{"compound": "AlGaP2", "space_group": "P-4m2, No. 115", "method": "DFT (LDA)", "ΔH_mix relative to AlP (F-43m) and GaP (F-43m) [meV atom⁻¹]": 2.814}
{"compound": "Al3GaP4", "space_group": "P-43m", "method": "GFN1-xTB (tight binding)", "ΔH_mix relative to AlP (F-43m) and GaP (F-43m) [meV atom⁻¹]": -35.37}